DFT results

Crystal, Space group, Case, Theory, Remark, Result
In2Ga3N3Sb2, R3m, -, WC, doubtful: it includes the strain energy of another functional's geometry, formation energy -0.1 eV per atom
Mg2Y3, P4/mmm, at 6 GPa, LDA, -, reflectance (589 nm) 56.74 %; extinction coefficient κ (λ = 589 nm) 3.422; extinction coefficient κ (λ = 193 nm) 1.673